DFT results

Within BEEF-vdW, Co2Ga2IrMn2Pd (space group P-4m2) is found to have a net magnetization of 1.14 μB per atom.